Calculated properties

TASK gives complex of one indium vacancy and 2 hydrogen atoms near the a-HfO₂/a-In₂O₃ interface (0.8 Å deep in a-In₂O₃, measured from interface 1) (remark: one site in one model; the glass itself may hold the carrier; includes a wider rearrangement of the stack; involves a charge at which the stack's own anions bond to each other; the same calculation in HSE06 missed its lab check) a Fermi level above the amorphous In₂O₃ VBM at which charge states +4 and +3 have equal formation energy of 0.28 eV and a Fermi level above the amorphous In₂O₃ VBM at which charge states +3 and 0 have equal formation energy of 0.07 eV.